DFT results

Formula & Symmetry & System & Theory & Result \\
\hline
zinc-blende InSb & F-43m & neutral In_{i}, 32-atom cell, Sb-rich & PET-OMat-S (machine-learned potential) & E_form 1.47 eV \\
Ga5 In1 Se6 & - & free-standing 2D crystal & DFT-PBEsol & nearest-neighbor distance averaged over all atoms 2.464 Å; thickness between the outermost atoms 4.868 Å; lattice parameter a 6.557 Å; mean nearest-neighbour (NN) distance of indium for a coordination number of 4 2.612 Å; mean nearest-neighbour (NN) distance of gallium for a coordination number of 4 2.465 Å \\